Mg4TiIn in Amm2, no. 38 by AM05 → calculated bandgap 0.00 eV
TiVMoPt in F-43m by DFT-r2SCAN → unit-cell parameter a 6.184 Å, crystal density 10.95 g/cm3, ⟨d_NN⟩ 2.678 Å, separation of the closest pair of atoms 2.678 Å
Hf2TaIr in P4/mmm, no. 123 by DFT-HSE06 → density of states within about 0.4 eV of the Fermi energy 0.629 states/eV per atom
K2Rh2SeS3 in Cm, no. 8 by DFT-HSE06 → arithmetic mean of the Voigt and Reuss shear moduli 38.05 GPa, isotropic Young's modulus in the Voigt–Reuss–Hill (VRH) scheme 96.36 GPa, KRhSe2–KRhS2 mixing energy (P-3m1 endmembers as reference) 8.508 meV/atom, VRH Poisson's ratio 0.266, polycrystalline longitudinal sound velocity 5.102 km/s, transverse wave speed c_T in a polycrystalline solid 2.880 km/s